{"formula": "RbK₂OCl", "sg": "#127", "xc": "DFT-r2SCAN", "ΔHf [eV/atom]": -1.57}